Calculated properties

At the MACE-MPA-0 (machine-learned potential) level, Ta2MoO6 (space group P-31m, no. 162) (remark: without LO-TO splitting) shows a top optical phonon of 611 cm⁻¹.

According to rVV10, Si2H2Cl4 (space group P2_1/c, no. 14) (at 3 GPa) (remark: without LO-TO splitting) has a top optical phonon of 2270 cm⁻¹.

According to DFT (PBEsol), SrMnZnSb (space group P4/nmm, no. 129) (remark: not the ground state; without LO-TO splitting) has a top optical phonon of 261 cm⁻¹.

At the optB88-vdW level, Rb2CaMgBi2 (space group P-4m2, no. 115) (remark: without LO-TO splitting) shows a top optical phonon of 213 cm⁻¹.

At the DFT-LDA level, TiMnS8 (space group P422, no. 89) (remark: without LO-TO splitting) shows a top optical phonon of 385 cm⁻¹.

At the DFT (PBEsol) level, Pb3SSe2 (space group P-3m1, no. 164) (biaxial ε∥ = +1.5%, (0001) plane) (remark: without LO-TO splitting) shows a top optical phonon of 195 cm⁻¹.

According to rVV10, C4H12Br6O4Ta2 (space group P-1, no. 2) (at 1 GPa) (remark: without LO-TO splitting) has a top optical phonon of 3089 cm⁻¹.

At the DFT (PBEsol) level, Cs4CdAs2 (space group R-3m) (remark: without LO-TO splitting) shows a top optical phonon of 253 cm⁻¹.

At the DFT (PBEsol) level, Cu3Cd2AsO6 (space group C2/m, no. 12) (remark: without LO-TO splitting) shows a top optical phonon of 688 cm⁻¹.

At the SevenNet-l3i5 (machine-learned potential) level, Rb2KCrI6 (space group P-3m1, no. 164) (remark: without LO-TO splitting) shows a top optical phonon of 209 cm⁻¹.

At the rVV10 level, RuN3O3Cl (space group P6_3mc, no. 186) (remark: without LO-TO splitting) shows a top optical phonon of 1782 cm⁻¹.

At the PET-MAD-S 1.6+D3(BJ) (machine-learned potential) level, ordered Cd0.25Hg0.75Se0.5Te0.5 (space group Cmm2, no. 35) (remark: without LO-TO splitting) shows a top optical phonon of 174 cm⁻¹.

At the PET-OMat-S (machine-learned potential) level, PdAu2CuIn2 (space group P3m1, no. 156) (remark: without LO-TO splitting) shows a top optical phonon of 156 cm⁻¹.

According to PET-OMat-S (machine-learned potential), Ca2ScVO6 (space group P4/mmm, no. 123) (remark: without LO-TO splitting) has a top optical phonon of 789 cm⁻¹.

At the EAM (force field) level, Co3PtCu3 (space group R3m, no. 160) (remark: without LO-TO splitting) shows a top optical phonon of 289 cm⁻¹.

At the DFT (PBEsol) level, RbZn4As3 (space group P4/mmm) (-0.5% biaxial strain in the (001) plane) (remark: without LO-TO splitting) shows a top optical phonon of 228 cm⁻¹.

According to DFT (PBEsol), Sr2NiPt3Si4 (space group P-4m2, no. 115) (remark: without LO-TO splitting) has a top optical phonon of 337 cm⁻¹.

At the DFT (PBEsol) level, B2PAs (space group R3m, no. 160) (biaxial ε∥ = +2.4%, (10-10) plane) (remark: without LO-TO splitting) shows a top optical phonon of 738 cm⁻¹.

According to rVV10, C10H6N2O4 (space group P-1) (at 4.5 GPa) (remark: doubtful: the cell isn't fully relaxed; without LO-TO splitting) has a top optical phonon of 3228 cm⁻¹.

According to DFT (PBEsol), Y3Pt2AuIn3 (space group P-62m, no. 189) (remark: without LO-TO splitting) has a top optical phonon of 183 cm⁻¹.

At the PET-OMat-S+D3(BJ) (machine-learned potential) level, Sn4HfS4Se6 (space group P3m1, no. 156) (remark: without LO-TO splitting) shows a top optical phonon of 325 cm⁻¹.

According to SevenNet-0 (machine-learned potential), YRh6Ge4 (space group P-6m2) (remark: without LO-TO splitting) has a top optical phonon of 241 cm⁻¹.

At the PET-OMat-S (machine-learned potential) level, ZrZnPbAl (space group Pmmm, no. 47) (remark: without LO-TO splitting) shows a top optical phonon of 259 cm⁻¹.

According to MACE-MPA-0 (machine-learned potential), CuAsTe3 (space group Cmc21) (remark: without LO-TO splitting) has a top optical phonon of 159 cm⁻¹.